According to r²SCAN with HSE06 band edges, a Te antisite on the Ge site in MgGeTeO6 (P-31c, trigonal) (remark: further charges may be stable) has a (+2/+1) CTL above the VBM of 3.20 eV, a (+2/+1) CTL below the CBM of 1.52 eV, a (+1/0) CTL above the VBM of 3.25 eV and a (+1/0) CTL below the CBM of 1.48 eV.

According to r²SCAN with HSE06 band edges, a native O interstitial in SrBi2O6 (P-31m, trigonal) has a (+3/+2) CTL above the VBM of 0.72 eV, a (+3/+2) CTL below the CBM of 2.05 eV, a (+2/+1) CTL above the VBM of 0.98 eV, a (+2/+1) CTL below the CBM of 1.79 eV, a (+1/0) CTL above the VBM of 1.80 eV and a (+1/0) CTL below the CBM of 0.97 eV.

At the HSE06 level, Ge at a substitutional site paired with Ge at a substitutional site in cubic diamond (carbon) shows a (+1/0) CTL above the VBM of 0.56 eV and a (+1/0) CTL below the CBM of 4.75 eV.

According to r²SCAN with HSE06 band edges, Na vacancy in NaBH4 (P42/nmc) has a (+1/−1) CTL above the VBM of 2.70 eV and a (+1/−1) CTL below the CBM of 4.92 eV.

According to HSE06, N on Br's site in ThNBr (P4/nmm) (remark: further charges may be stable) has a (+1/0) CTL above the VBM of 1.34 eV, a (+1/0) CTL below the CBM of 2.29 eV, a (0/−2) CTL above the VBM of 2.56 eV and a (0/−2) CTL below the CBM of 1.06 eV.

According to HSE06, a native O interstitial in strontium titanium oxide (P4mm, tetragonal) (remark: further charges may be stable; By its imaginary polar vibration the perfect crystal would distort at 0 K, and these numbers are for the undistorted form) has a (0/−2) CTL above the VBM of 2.18 eV and a (0/−2) CTL below the CBM of 1.18 eV.

According to r²SCAN with HSE06 band edges, Er substituting for Sr in SrMgZnF6 (P-31c, trigonal) (remark: 4f levels left out) has a (+1/0) CTL above the VBM of 6.32 eV and a (+1/0) CTL below the CBM of 1.54 eV.

According to r²SCAN with HSE06 band edges, Mg substituting for Ga in K2LiGaF6 (Fm-3m, cubic) (remark: further charges may be stable) has a (0/−1) CTL above the VBM of 2.96 eV and a (0/−1) CTL below the CBM of 6.07 eV.

At the HSE06 level, F on Se's site in Cu2MgSiSe4 (Pmn21) (site 4b at 0.23 0.84 0.87) shows a (+1/−1) CTL above the VBM of 1.32 eV and a (+1/−1) CTL below the CBM of 0.85 eV.

According to HSE06, a native F interstitial in cesium fluoroborate (Pnma, orthorhombic) has a (+1/0) CTL above the VBM of 0.48 eV, a (+1/0) CTL below the CBM of 9.56 eV, a (0/−1) CTL above the VBM of 3.64 eV and a (0/−1) CTL below the CBM of 6.40 eV.

According to r²SCAN+rVV10 with HSE06 band edges, Te on Zn's site in MgZnTe2 (P-4m2) (remark: further charges may be stable) has a (+2/+1) CTL above the VBM of 0.24 eV, a (+2/+1) CTL below the CBM of 2.30 eV, a (+1/0) CTL above the VBM of 0.66 eV, a (+1/0) CTL below the CBM of 1.88 eV, a (0/−2) CTL above the VBM of 1.55 eV and a (0/−2) CTL below the CBM of 0.99 eV.

At the HSE06 level, F substituting for Se in beta-NaFeO2-type LISe (at (0.08, 0.12, 0.37), Wyckoff 4a) shows a (+1/−1) CTL above the VBM of 1.73 eV and a (+1/−1) CTL below the CBM of 0.93 eV.

According to HSE06, F on O's site in LaB3O6 (C2/c) (site 8f at 0.2 0.42 0.5) has a (+1/−1) CTL above the VBM of 5.04 eV and a (+1/−1) CTL below the CBM of 2.36 eV.

According to r²SCAN with HSE06 band edges, a Sb vacancy in ZrRhSb (F-43m, cubic) has a (−2/−3) CTL above the VBM of 1.31 eV and a (−2/−3) CTL below the CBM of 0.23 eV.

At the r²SCAN with HSE06 band edges level, Al substituting for Zn in ZnWN2 (P63/mmc, hexagonal) (remark: further charges may be stable) shows a (+1/0) CTL above the VBM of 0.95 eV and a (+1/0) CTL below the CBM of 0.01 eV.

According to r²SCAN with HSE06 band edges, H at an interstitial site in Ga2SbP (I-42d, tetragonal) has a (+1/−1) CTL above the VBM of 0.73 eV and a (+1/−1) CTL below the CBM of 0.87 eV.

At the r²SCAN level, C substituting for O paired with F at an interstitial site in monoclinic zirconium oxide (P21/c, monoclinic) (remark: C_O–F_i(0) can rearrange into a lower defect; the host may rearrange around C_O–F_i(0); C_O–F_i(-1) can rearrange into a lower defect; the host may rearrange around C_O–F_i(-1); C_O–F_i can rearrange into a lower defect) shows a (0/−1) CTL above the VBM of 2.84 eV.

According to HSE06, Eu substituting for Ag in BaAg2O2 (I41/amd, tetragonal) (remark: further charges may be stable) has a (+2/+1) CTL above the VBM of 1.46 eV, a (+2/+1) CTL below the CBM of 1.60 eV, a (+1/0) CTL above the VBM of 3.00 eV and a (+1/0) CTL below the CBM of 0.06 eV.

At the r²SCAN with HSE06 band edges level, a B vacancy in Na2BeB2O5 (C2/c, monoclinic) shows a (+2/+1) CTL above the VBM of 0.30 eV, a (+2/+1) CTL below the CBM of 6.46 eV, a (+1/0) CTL above the VBM of 2.46 eV, a (+1/0) CTL below the CBM of 4.30 eV, a (0/−1) CTL above the VBM of 3.18 eV and a (0/−1) CTL below the CBM of 3.58 eV.

According to r²SCAN, S substituting for O paired with N at an interstitial site in m-hafnium dioxide (remark: S_O–N_i(-1) can rearrange into a lower defect; S_O–N_i(-3) may not be converged; S_O–N_i can rearrange into a lower defect; a level of S_O–N_i may be missing) has a (−1/−3) CTL above the VBM of 2.74 eV.

At the HSE06 level, Al substituting for Ge in Be2SnGeAs4 (I-4, tetragonal) shows a (0/−1) CTL above the VBM of 0.03 eV and a (0/−1) CTL below the CBM of 1.28 eV.

According to r²SCAN with HSE06 band edges, Cl substituting for S in FePS (P21/c, monoclinic) has a (+1/0) CTL above the VBM of 0.74 eV and a (+1/0) CTL below the CBM of 0.46 eV.

According to r²SCAN+rVV10 with HSE06 band edges, a S vacancy in bulk Janus 3R-molybdenum sulfide selenide has a (0/−1) CTL above the VBM of 0.88 eV, a (0/−1) CTL below the CBM of 0.49 eV, a (−1/−2) CTL above the VBM of 1.31 eV and a (−1/−2) CTL below the CBM of 0.06 eV.

At the r²SCAN with HSE06 band edges level, a Ba antisite on the In site in orthorhombic barium indate (Wyckoff position 4b at (0.25, 0.56, 0.03)) (remark: further charges may be stable) shows a (0/−1) CTL above the VBM of 0.92 eV and a (0/−1) CTL below the CBM of 1.27 eV.